Simulation summary

Calculations on gaseous Ni(O)H (name: hydridooxonickel) with CCSD(T)//ωB97X-D3(BJ) (remark: not checked against measurements; a ground state's spin is unsure) yield a vertical ionization energy of 10.97 eV, an IE_ad (rearranged cation structure) of 6.43 eV, an electron affinity (vertical) of 2.85 eV and an adiabatic electron affinity of 2.95 eV.
With ωB97M-V//ωB97X-D3(BJ), we obtain for gaseous Si(NEtMe)(OMe)3 (name: (ethylmethylamino)trimethoxysilane) (remark: not checked against measurements) a vertical ionization energy of 8.33 eV and an adiabatic IP of 7.61 eV.
With r2SCAN-D4//ωB97X-D3(BJ), we obtain for gaseous Hf(SiMe3)(OMe)3 (name: trimethoxo(trimethylsilyl)hafnium) (remark: not checked against measurements) a vertical ionization energy of 7.37 eV and an adiabatic IP of 6.71 eV.
Calculations on gaseous In(SH) (name: (sulfanyl)indium) with B2GP-PLYP-D3(BJ)//ωB97X-D3(BJ) (remark: not checked against measurements) yield a vertical ionization energy of 8.50 eV, an adiabatic IP of 8.51 eV, an electron affinity (vertical) of 0.33 eV, an adiabatic electron affinity of 0.42 eV and an anion VDE of 0.43 eV.
Calculations on gaseous Si(NMe2)(OMe)3 (name: (dimethylamino)trimethoxysilane) with r2SCAN-D4//ωB97X-D3(BJ) (remark: not checked against measurements) yield a vertical ionization energy of 8.04 eV and an adiabatic IP of 7.40 eV.
With r2SCAN-D4//ωB97X-D3(BJ), we obtain for gaseous Sc(OH)2 (name: dihydroxoscandium) (remark: not checked against measurements) a vertical ionization energy of 6.02 eV, an adiabatic IP of 5.90 eV, an electron affinity (vertical) of 0.40 eV, an adiabatic electron affinity of 0.46 eV and an anion VDE of 0.43 eV.
Calculations on gaseous MoCpF (name: (cyclopentadienyl)fluoromolybdenum) with PBE0-D3(BJ)//ωB97X-D3(BJ) (remark: not checked against measurements) yield a vertical ionization energy of 6.71 eV, an adiabatic IP of 6.58 eV, an electron affinity (vertical) of 0.34 eV, an adiabatic electron affinity of 0.39 eV and an anion VDE of 0.40 eV.
Calculations on gaseous SiClBrI (name: bromochloroiodosilyl radical) with PBE0-D3(BJ)//ωB97X-D3(BJ) (remark: not checked against measurements) yield a vertical ionization energy of 8.58 eV, an electron affinity (vertical) of 2.07 eV, an adiabatic electron affinity of 2.99 eV and an anion VDE of 3.61 eV.
Calculations on gaseous MnCp(NH2) (name: amido(cyclopentadienyl)manganese) with B2GP-PLYP-D3(BJ)//ωB97X-D3(BJ) (remark: not checked against measurements; spin-contaminated) yield a vertical ionization energy of 7.54 eV, an adiabatic IP of 7.40 eV, an adiabatic electron affinity of 0.04 eV and an anion VDE of 0.25 eV.
Calculations on gaseous PI2 (name: phosphorus diiodide) with ωB97M-V//ωB97X-D3(BJ) (remark: not checked against measurements) yield a vertical ionization energy of 8.18 eV, an adiabatic IP of 8.12 eV, an electron affinity (vertical) of 1.94 eV, an adiabatic electron affinity of 2.12 eV and an anion VDE of 2.15 eV.
Calculations on gaseous MoO2Cl2 (name: dichlorodioxomolybdenum) with B2GP-PLYP-D3(BJ)//ωB97X-D3(BJ) (remark: not checked against measurements; spin-contaminated) yield a vertical ionization energy of 12.54 eV.
Calculations on gaseous Al(CF3)Cl (name: chloro(trifluoromethyl)aluminium) with B2GP-PLYP-D3(BJ)//ωB97X-D3(BJ) (remark: not checked against measurements) yield a vertical ionization energy of 8.90 eV, an IE_ad (rearranged cation structure) of 6.38 eV, an electron affinity (vertical) of 1.84 eV, an adiabatic electron affinity of 2.34 eV and an anion VDE of 2.80 eV.